According to SevenNet-0 (machine-learned potential), Hf₄TaNbSe₆Te₆ (P1) (remark: doubtful: it includes the strain energy of another functional's geometry) has a ΔE_mix vs. Cm Hf₂TaSe₃Te₃ and Cm Hf₂NbSe₃Te₃ of -0.495 meV atom⁻¹.